[r2SCAN+rVV10] orthorhombic Li(NH3)I [Cmc2_1]: mean phonon frequency ⟨ω⟩ for Li atoms = 311 1/cm, mean phonon frequency ⟨ω⟩ for N atoms = 487 1/cm, mean phonon frequency ⟨ω⟩ for H atoms = 1661 1/cm, mean phonon frequency ⟨ω⟩ for I atoms = 57 1/cm